TiCo3Zn2 (P4/mmm, no. 123) was studied in GGA-PBEsol, where its elastic stiffness constant C33 equals 276.4 GPa, its elastic stiffness constant C44 equals 106.8 GPa, its ν (Hill average) equals 0.303, its longitudinal wave speed cL in a polycrystal equals 6.049 km/s, its polycrystalline transverse sound velocity equals 3.217 km/s and its Debye temperature ΘD from the average sound velocity equals 472.0 K.
HfTiTaSn (P4mm, no. 99) was studied in r²SCAN, where its electronic DOS in a window of about ±0.2 eV centered on the Fermi energy equals 0.599 states/eV per atom, its average Fermi velocity equals 4.104 10⁵ m/s, its intraband plasma frequency ωp (isotropic average) equals 3.862 eV, its bare in-plane plasma frequency ωp,ab equals 3.902 eV, its intraband plasma frequency ωp (E ∥ c) equals 3.780 eV and its direction-averaged ρλ equals 14.97 10⁻¹⁶ Ω m².